Calculated properties

Within PET-MAD-S 1.6 (machine-learned potential), RaSb2O6 in #162 (-1.5% biaxial strain in the (0001) plane) is found to have a volume of 16.2 Å³/atom.